Simulation summary

At the r2SCAN+rVV10 level, CsYP2Se7 (C2) shows an atomic volume of 30.3 A^3/atom.